First-principles data

BaSrTi2O6 (Pm), at 6 GPa | PBE+U (remark: doubtful) | volume: 12.4 A^3/atom
MnCo2Ni (Pmm2) | GGA-PBE | net magnetization: 1.44 μ_B/atom